LAK on r2SCAN geometries predicts that an O vacancy (charge +1; the missing O was bonded to 1 Ga and 2 Zn; nearest metals Ga at 1.8 Å, Zn at 2.1 Å, Zn at 2.2 Å, Ga at 2.9 Å and Ga at 3.3 Å) in amorphous Ga-Zn-O with Ga:Zn = 1:1 (remark: not checked against measurements; a learned potential made the glass; this form is never the stable one in HSE06) has an RMS field spread σB of the whole In, Ga and H EPR hyperfine pattern about its center of gravity of 43.8 mT, a standard deviation σ of the entire In, Ga and H hyperfine pattern in ESR after removing the nucleus with the largest contribution of 4.1 mT and an unpaired-spin participation ratio relative to the cell size (about 160 atoms) of 0.051.
r2SCAN meta-GGA predicts that an O vacancy holding one H (charge 0; as H on metal; the missing O was bonded to 2 In and 1 Ga; nearest metals Ga at 1.8 Å, In at 2.3 Å, In at 2.6 Å, In at 3.7 Å and In at 3.7 Å) in amorphous In-Ga oxide (In:Ga = 1:1) (remark: not checked against measurements; a learned potential made the glass; it may ionize in a larger cell; this form is never the stable one in HSE06) has an RMS field spread σB of the whole In, Ga and H EPR hyperfine pattern about its center of gravity of 750.6 mT, a standard deviation σ of the entire In, Ga and H hyperfine pattern in ESR after removing the nucleus with the largest contribution of 26.2 mT and an unpaired-spin participation ratio relative to the cell size (about 180 atoms) of 0.028.
HSE06 on r2SCAN geometries predicts that an O vacancy holding one H (charge 0; as H on metal; the missing O was bonded to 2 In and 1 Zn; nearest metals Zn at 1.8 Å, In at 2.1 Å, In at 2.4 Å, Zn at 2.9 Å and Ga at 3.6 Å) in amorphous 2:1:2 indium-gallium-zinc oxide (remark: not checked against measurements; a learned potential made the glass; this form is never the stable one in HSE06) has an RMS field spread σB of the whole In, Ga and H EPR hyperfine pattern about its center of gravity of 329.9 mT, a standard deviation σ of the entire In, Ga and H hyperfine pattern in ESR after removing the nucleus with the largest contribution of 6.3 mT and an unpaired-spin participation ratio relative to the cell size (about 160 atoms) of 0.036.
HSE06 on r2SCAN geometries gives an O vacancy (charge +1; the missing O was bonded to 2 In, 1 Ga and 1 Zn; nearest metals Ga at 1.9 Å, In at 2.1 Å, Zn at 2.5 Å, In at 2.7 Å and Ga at 3.0 Å) in amorphous In-Ga-Zn oxide (In:Ga:Zn = 1:1:2) (remark: not checked against measurements; a learned potential made the glass; this form is never the stable one in HSE06) an RMS field spread σB of the whole In, Ga and H EPR hyperfine pattern about its center of gravity of 98.8 mT, a standard deviation σ of the entire In, Ga and H hyperfine pattern in ESR after removing the nucleus with the largest contribution of 44.9 mT and an unpaired-spin participation ratio relative to the cell size (about 160 atoms) of 0.065.
LAK on r2SCAN geometries gives interstitial H (charge 0; as H on metal; nearest metals Zn at 2.0 Å, In at 2.2 Å, Zn at 2.6 Å, In at 2.8 Å and In at 3.1 Å) in amorphous 4:1:1 indium-gallium-zinc oxide (remark: not checked against measurements; a learned potential made the glass; the structure isn't a minimum in HSE06; this form is never the stable one in HSE06) an RMS field spread σB of the whole In, Ga and H EPR hyperfine pattern about its center of gravity of 35.4 mT, a standard deviation σ of the entire In, Ga and H hyperfine pattern in ESR after removing the nucleus with the largest contribution of 20.5 mT and an unpaired-spin participation ratio relative to the cell size (about 170 atoms) of 0.030.
LAK on r2SCAN geometries gives an O vacancy holding one H (charge 0; as H on metal; the missing O was bonded to 2 In, 1 Ga and 1 Zn; nearest metals In at 1.6 Å, Ga at 2.3 Å, Zn at 2.3 Å, In at 2.4 Å and Ga at 3.4 Å) in amorphous InGaZnO4 cooled from the melt at 3 K/ps (remark: not checked against measurements; a learned potential made the glass; it may ionize in a larger cell; this form is never the stable one in HSE06) an RMS field spread σB of the whole In, Ga and H EPR hyperfine pattern about its center of gravity of 797.1 mT, a standard deviation σ of the entire In, Ga and H hyperfine pattern in ESR after removing the nucleus with the largest contribution of 11.5 mT and an unpaired-spin participation ratio relative to the cell size (about 170 atoms) of 0.023.
LAK on r2SCAN geometries gives an O vacancy (charge +1; the missing O was bonded to 1 Ga and 3 Zn; nearest metals Zn at 1.7 Å, Zn at 2.0 Å, Zn at 2.6 Å, Ga at 2.7 Å and Ga at 3.4 Å) in amorphous 1:3:6 indium-gallium-zinc oxide (remark: not checked against measurements; a learned potential made the glass; this form is never the stable one in HSE06) an RMS field spread σB of the whole In, Ga and H EPR hyperfine pattern about its center of gravity of 2.6 mT, a standard deviation σ of the entire In, Ga and H hyperfine pattern in ESR after removing the nucleus with the largest contribution of 2.1 mT and an unpaired-spin participation ratio relative to the cell size (about 150 atoms) of 0.046.
r2SCAN meta-GGA predicts that an O vacancy (charge +1; the missing O was bonded to 2 In and 2 Zn; nearest metals Zn at 2.1 Å, Zn at 2.2 Å, In at 2.3 Å, In at 2.6 Å and Zn at 3.3 Å) in amorphous In-Zn-O with In:Zn = 1:2 (remark: not checked against measurements; a learned potential made the glass; it may ionize in a larger cell; this form is never the stable one in HSE06) has an RMS field spread σB of the whole In, Ga and H EPR hyperfine pattern about its center of gravity of 213.6 mT, a standard deviation σ of the entire In, Ga and H hyperfine pattern in ESR after removing the nucleus with the largest contribution of 127.0 mT and an unpaired-spin participation ratio relative to the cell size (about 160 atoms) of 0.070.
r2SCAN meta-GGA gives an O vacancy holding one H (charge 0; as H on metal; the missing O was bonded to 3 Ga; nearest metals Ga at 1.6 Å, Ga at 1.7 Å, Ga at 1.9 Å, Zn at 3.2 Å and Ga at 3.3 Å) in amorphous Ga-Zn-O with Ga:Zn = 5:1 (remark: not checked against measurements; a learned potential made the glass; this form is never the stable one in HSE06) an RMS field spread σB of the whole In, Ga and H EPR hyperfine pattern about its center of gravity of 71.5 mT, a standard deviation σ of the entire In, Ga and H hyperfine pattern in ESR after removing the nucleus with the largest contribution of 29.0 mT and an unpaired-spin participation ratio relative to the cell size (about 170 atoms) of 0.045.
r2SCAN meta-GGA predicts that an O vacancy (charge +1; the missing O was bonded to 1 In and 2 Ga; nearest metals Ga at 1.5 Å, Ga at 1.9 Å, In at 2.4 Å, Ga at 3.5 Å and Ga at 3.5 Å) in amorphous In-Ga-O with In:Ga = 1:2 (remark: not checked against measurements; a learned potential made the glass; this form is never the stable one in HSE06) has an RMS field spread σB of the whole In, Ga and H EPR hyperfine pattern about its center of gravity of 60.4 mT, a standard deviation σ of the entire In, Ga and H hyperfine pattern in ESR after removing the nucleus with the largest contribution of 25.6 mT and an unpaired-spin participation ratio relative to the cell size (about 180 atoms) of 0.048.
HSE06 on r2SCAN geometries gives an O vacancy holding one H (charge 0; as H on metal; the missing O was bonded to 3 Ga; nearest metals Ga at 1.8 Å, Ga at 2.0 Å, Ga at 2.2 Å, Ga at 3.2 Å and Ga at 3.3 Å) in Ga2O3 in the amorphous phase (remark: not checked against measurements; a learned potential made the glass; this form is never the stable one in HSE06) an RMS field spread σB of the whole In, Ga and H EPR hyperfine pattern about its center of gravity of 189.7 mT, a standard deviation σ of the entire In, Ga and H hyperfine pattern in ESR after removing the nucleus with the largest contribution of 18.3 mT and an unpaired-spin participation ratio relative to the cell size (about 180 atoms) of 0.018.
r2SCAN meta-GGA predicts that an O vacancy (charge +1; the missing O was bonded to 1 Ga and 2 Zn; nearest metals Zn at 1.7 Å, Ga at 1.9 Å, Zn at 2.5 Å, Zn at 3.4 Å and Zn at 3.4 Å) in amorphous Ga-Zn-O with Ga:Zn = 1:2 (remark: not checked against measurements; a learned potential made the glass; this form is never the stable one in HSE06) has an RMS field spread σB of the whole In, Ga and H EPR hyperfine pattern about its center of gravity of 20.4 mT, a standard deviation σ of the entire In, Ga and H hyperfine pattern in ESR after removing the nucleus with the largest contribution of 0.2 mT and an unpaired-spin participation ratio relative to the cell size (about 160 atoms) of 0.053.
r2SCAN meta-GGA predicts that interstitial H (charge 0; as H on metal; nearest metals Zn at 1.7 Å, Zn at 2.6 Å, Ga at 2.9 Å, Ga at 3.2 Å and Zn at 3.3 Å) in amorphous In-Ga-Zn oxide (In:Ga:Zn = 1:2:1) (remark: not checked against measurements; a learned potential made the glass; the structure isn't a minimum in HSE06; this form is never the stable one in HSE06) has an RMS field spread σB of the whole In, Ga and H EPR hyperfine pattern about its center of gravity of 17.2 mT, a standard deviation σ of the entire In, Ga and H hyperfine pattern in ESR after removing the nucleus with the largest contribution of 2.6 mT and an unpaired-spin participation ratio relative to the cell size (about 170 atoms) of 0.026.
HSE06 on r2SCAN geometries predicts that an O vacancy (charge +1; the missing O was bonded to 1 In, 1 Ga and 2 Zn; nearest metals Zn at 2.1 Å, Zn at 2.1 Å, In at 2.5 Å, Ga at 2.9 Å and Ga at 3.2 Å) in amorphous 3:1:2 indium-gallium-zinc oxide (remark: not checked against measurements; a learned potential made the glass; it may ionize in a larger cell; this form is never the stable one in HSE06) has an RMS field spread σB of the whole In, Ga and H EPR hyperfine pattern about its center of gravity of 41.2 mT, a standard deviation σ of the entire In, Ga and H hyperfine pattern in ESR after removing the nucleus with the largest contribution of 32.5 mT and an unpaired-spin participation ratio relative to the cell size (about 170 atoms) of 0.072.
LAK on r2SCAN geometries predicts that interstitial H (charge 0; as H on metal; nearest metals Zn at 1.7 Å, Zn at 2.0 Å, Zn at 2.5 Å, In at 2.6 Å and Zn at 3.0 Å) in amorphous 5:1:6 indium-gallium-zinc oxide (remark: not checked against measurements; a learned potential made the glass; the structure isn't a minimum in HSE06; this form is never the stable one in HSE06) has an RMS field spread σB of the whole In, Ga and H EPR hyperfine pattern about its center of gravity of 13.6 mT, a standard deviation σ of the entire In, Ga and H hyperfine pattern in ESR after removing the nucleus with the largest contribution of 8.4 mT and an unpaired-spin participation ratio relative to the cell size (about 160 atoms) of 0.057.
HSE06 on r2SCAN geometries gives an O vacancy (charge +1; the missing O was bonded to 1 In, 1 Ga and 1 Zn; nearest metals In at 1.5 Å, Zn at 2.1 Å, Zn at 2.8 Å, Ga at 3.2 Å and Ga at 3.4 Å) in amorphous 4:2:3 indium-gallium-zinc oxide (remark: not checked against measurements; a learned potential made the glass; this form is never the stable one in HSE06) an RMS field spread σB of the whole In, Ga and H EPR hyperfine pattern about its center of gravity of 618.8 mT, a standard deviation σ of the entire In, Ga and H hyperfine pattern in ESR after removing the nucleus with the largest contribution of 16.0 mT and an unpaired-spin participation ratio relative to the cell size (about 170 atoms) of 0.030.